Computed values

Cd3S2Se (space group Immm), at p = 1.5 GPa; HSE06; cell parameter a: 3.884 Å; lattice parameter b: 5.504 Å; c-axis lattice parameter: 11.66 Å; calculated density: 6.398 g/cm3; mean NN distance: 2.708 Å; distance from cadmium to the closest atom in its first coordination shell: 2.688 Å
PtPd2 (space group P-3m1); r²SCAN-L; average volume per atom: 15 A^3/atom
rock-salt PbSe (space group Fm-3m), -1.2% biaxial strain in the (110) plane; HSE06; computed Eg^dir: 0.716 eV; strain energy per atom: 2.644 meV/atom; mean in-plane stress σ∥ (positive = tensile): -1.221 GPa [experimental value: unstrained PbSe (rocksalt, Fm-3m): smallest direct gap 0.29 eV (300 K)]
BaPt2Zn4 (space group I4/mmm); LDA; density of electronic states g(E) within roughly 0.2 eV on either side of the Fermi level: 0.402 states/eV per atom
Ba2CoAgC (space group P4/mmm); HSE06; density of electronic states g(E) within roughly 0.2 eV on either side of the Fermi level: 0.482 states/eV per atom; arithmetic mean of the Voigt and Reuss shear moduli: 22.15 GPa; Young's modulus (Voigt–Reuss–Hill average): 58.19 GPa; C11: 91.09 GPa; C12: 26.69 GPa; C13: 9.48 GPa
Na4RaP2 (space group R-3m), -3% uniaxial strain along [1-100], other dimensions held; r²SCAN (remark: without LO-TO splitting); highest phonon wavenumber at q = 0 (without LO–TO splitting): 266 cm-1
Ge2Sn (space group I-4m2); HSE06; density of electronic states g(E) within roughly 0.2 eV on either side of the Fermi level: 0.008 states/eV per atom
ordered YZrZn1.5Cd0.5 (space group I4mm); r²SCAN; density of electronic states g(E) within roughly 0.4 eV on either side of the Fermi level: 0.724 states/eV per atom; ω_max(Γ) of the simulation cell: 201.5 cm-1; E_mix (ref. YZrZn2 and YZrCd2, both P4/mmm): 16.28 meV/atom
TaRuAs (space group F-43m); GW (G₀W₀@r²SCAN); computed Eg^dir: 1.528 eV
SrCdSn2O6 (space group R3); vdW-DF2; average volume per atom: 15 A^3/atom
SnHfO3 (space group R3m), initial structure: R3m; MACE-MPA-0 (machine-learned potential); formation energy from the elements: -2.7 eV/atom
ordered MgHf0.5Zr0.5Pt2 (space group P4/mmm); HSE06 (remark: doubtful: it includes the strain energy of another functional's geometry); formation energy from the elements: -1.1 eV/atom